Simulation summary

| Crystal | Symmetry | System | Functional | Remark | Result |
|---|---|---|---|---|---|
| AlAs | - | substitutional Sb on the As site, neutral, 1e20 defects/cm³ | r2SCAN + T-matrix and Boltzmann transport | this method missed its lab check | lattice thermal conductivity at 300 K with defect scattering from the mass difference only 59.3 W/(m·K); LTC at 300 K with the defect modelled solely by changes in interatomic force constants 81.6 W/(m·K) |
| orthorhombic AuY | No. 63 | r2SCAN structure, axes a < c < b | r2SCAN with spin–orbit coupling | - | average Fermi velocity 4.30 ×10⁵ m/s |
| amorphous SiO2 with 4.1 OH/nm² | - | reaction [C5H12O2Si]H* + RuO4 → [C5H12O2Si]ORuO2(OH)* at a full inhibitor layer of trimethoxy(propyl)silane (bound by Si(nPr)(OMe)3 + H* → SiC5H13O2* + CH4O; 2.8 per nm²), less one molecule per cell,, 1.45 nm² cell, gas at 10 Pa | transition-state theory on r2SCAN+rVV10 | not checked against measurements; one patch of a glass that a learned potential made; the slab has a lower form; with estimated vibrations | Arrhenius activation energy referenced to the adsorbed state at 250 °C 0.81 eV; log10 A (s⁻¹), reaction from the adsorbed state, 250 °C 11.3; log10 of the rate constant from the adsorbed state in s⁻¹ at 250 °C 3.5; log10 of the rate constant of the reverse reaction in s⁻¹ at 250 °C -6.0; log10 γ (γ = reaction probability per collision) at 250 °C -6.4 |
| anatase-type TiO2 containing 1 oxygen vacancy and 2 Ti-site Al for every 8 formula units | - | lowest arrangement found, (001) film at -2% biaxial strain, space group P1, the ideal anatase cell's axes a ≤ b, single domain at 0 K and fixed strain | r2SCAN+rVV10 with PBEsol's Born charges and ε∞ | this method missed its lab check; the anatase cell is partly reconstructed; functionals give different forms of the anatase cell | ⟨εs⟩ 24.6; out-of-plane static κ 21.2; static εr (E ∥ a) 20.7; b-axis static k value 31.2; c-axis static κ 21.8 |
| two-atom system of uncharged Mn and Se in free space | - | lowest electronic state found, the interaction energy over the bare nuclei's repulsion | scalar-relativistic r2SCAN | not checked against measurements | screening function of the repulsive pair potential at 0.6 Å 0.0377; screening function of the repulsive pair potential at 0.7 Å 0.0264; screening function of the repulsive pair potential at 0.8 Å 0.0184; screening function of the repulsive pair potential at 0.9 Å 0.0127; screening function of the repulsive pair potential at 1 Å 0.00871; screening function of the repulsive pair potential at 1.1 Å 0.00600 |
| clean (0001) surface of Ru | - | reaction EtSH → SEt* + H* (dissociative adsorption), 1.01 nm² cell | r2SCAN+rVV10 | not checked against measurements | adsorption energy before reaction (negative if bound) -1.94 eV; product energy referenced to the separated reactants -3.37 eV |
| adsorbed C atom on the Si-terminated IrSi(011) surface (axes b < a < c) | - | - | RPBE//rev-vdW-DF2 | the same calculation in rev-vdW-DF2 missed its lab check | E_form using CH4 gas and H2 gas as references 3.12 eV |
| C | Fd-3m | Cu on C's site, charge -2, spin 1/2, about Cs symmetry, nucleus: C with 3 C at 1.48 to 1.50 Å and 1 Cu at 1.78 Å, 1.78 Å from the atom with the most spin, mean of 2 alike | r2SCAN on HSE06 geometries | in a test radical the isotropic part was over 25% off the all-electron value | A_iso(¹³C) 7.68 MHz; dipolar ¹³C hyperfine coupling constant T (A∥ = a_iso + 2T) 7.87 MHz |